Ti2ZnSb3 (titanium zinc antimonide) (P-4m2) by HSE06 -> N(E) within ~0.4 eV of EF 0.498 states/eV per atom
Hf2TaTe6 (hafnium tantalum telluride) (C2/m) by HSE06+D3(BJ) -> N(E) within ~0.4 eV of EF 0.347 states/eV per atom
rock salt UAs by PBEsol -> N(E) within ~0.4 eV of EF 2.850 states/eV per atom, spin polarization near the Fermi level 71.46 %, highest spin moment of any atom 1.865 μB; vs experiment: ordered moment 2.2 μB (for U)
V5RuGa2 intermetallic (P-4m2) by HSE06 -> N(E) within ~0.4 eV of EF 0.690 states/eV per atom
V2Ru3Ir3 (P-6m2), Cu substituting for Ir, 1 in 9 by PBEsol -> N(E) within ~0.4 eV of EF 1.000 states/eV per atom
D019 Ti3Sn (P63/mmc) by AM05 -> N(E) within ~0.4 eV of EF 1.231 states/eV per atom
ScCuGa2 (P4/mmm), Nb substituting for Sc, 1 in 8 by PBEsol -> N(E) within ~0.4 eV of EF 0.458 states/eV per atom
ZrTa3C4 (zirconium tantalum carbide) (I4/mmm), neutral Zr antisite on the Ta site (site 2 of 2), calculated in a cell of 40 atoms by rVV10 -> N(E) within ~0.4 eV of EF 0.291 states/eV per atom
La6As2P3Se (P-1) by HISS -> N(E) within ~0.4 eV of EF 0.180 states/eV per atom
MgLaCuGa intermetallic (F-43m) by r2SCAN+SOC -> N(E) within ~0.4 eV of EF 0.406 states/eV per atom
Na8Cu5O10 (Cm), neutral Cu vacancy (site 2 of 3), 46-atom cell by r2SCAN -> N(E) within ~0.4 eV of EF 0.190 states/eV per atom, spin polarization near the Fermi level 69.24 %, net μ_spin per cell 3 μB, highest spin moment of any atom 0.415 μB
BaPtAuAs2 (barium platinum gold arsenide) (P4/nmm), neutral N interstitial defect, calculated in a cell of 30 atoms by r2SCAN -> N(E) within ~0.4 eV of EF 0.327 states/eV per atom
SnGe7C2 (I-4m2), neutral C-on-Ge antisite (site 4 of 4), 50-atom cell by HSE06 -> N(E) within ~0.4 eV of EF 0.166 states/eV per atom
AuInBi (C2/m) by r2SCAN -> N(E) within ~0.4 eV of EF 0.348 states/eV per atom, Hill-averaged shear modulus GH 10.90 GPa, Hill-averaged Young's modulus 30.59 GPa, νH 0.403, aggregate compressional wave velocity VP 2.486 km/s, speed of sound (shear waves, polycrystal) 1.000 km/s
V15Co intermetallic (Cmmm) by r2SCAN -> N(E) within ~0.4 eV of EF 1.384 states/eV per atom
CaLa5 intermetallic (P4/mmm), Zr substituting for Ca, 1 out of 4 by r2SCAN+SOC -> N(E) within ~0.4 eV of EF 1.424 states/eV per atom